DFT results

orthorhombic Ga2BeSiN4 (Pmn2_1, No. 31)
functional: DFT-r2SCAN
formation energy from the elements: -1.00 eV per atom